{"formula": "4H-carborundum", "sg": "P63mc", "case": "B substitutional on C complexed with a Cl substitutional on C, 4H polytype, charge -2, C1 symmetry, atom: the defect's B, with 4 Si as neighbours", "xc": "r²SCAN", "single-atom spring constant k_max along the stiffest direction with all other atoms clamped [eV/Å²]": 31.1, "middle eigenvalue of the on-site force-constant matrix with all other atoms held fixed [eV/Å²]": 27.0, "lowest eigenvalue of the single-atom Hessian (all other atoms frozen) [eV/Å²]": 23.9}